DFT results

Formula, Case, Method, Remark, C_Q(¹⁷O) [MHz], Asymmetry parameter η of the electric field gradient tensor
"InGaZnO4 (amorphous, quench rate = 270 K/ps)", "O atom (bonded to 1 In, 1 Ga and 2 Zn at 1.92 to 2.36 Å), non-defective cell, melt-quench realization 7", r²SCAN, such values missed their lab check; a learned potential made the glass, 3.57, 0.84